Computed values

Within HSE06 with spin-orbit coupling, LaBi3Te6 [P2_1/m] is found to have an E_g (HSE06+SOC) of 0.21 eV and an E_inv (HSE06, negative for inverted bands) of 0.40 eV.

Rb3ScF6 [Fm-3m] was studied in r2SCAN+rVV10, where its total magnetic moment per atom equals 0.00 μB/atom.